First-principles data

Within HSE06 ΔSCF on r²SCAN+rVV10 geometries, a surface Hf atom (bonded to 6 O, and to O of the adsorbate; 1.8 Å below the adsorbate-free surface's top heavy atom; one of 2 alike) beside reacted CO2 (turned into CHO3 (with OH from the slab, on Hf)) on hydroxylated m-HfO2(-111) with terminal and bridging OH coverages of 2.3 and 2.3 nm⁻² (0.76 nm⁻² coverage) (remark: its lab check passed, but had no case like this; other products may be lower; less sure for a transition metal in a compound) is found to have a core-level Hf 4f7/2 binding-energy shift (relative to the substrate's own line) of 0.13 eV.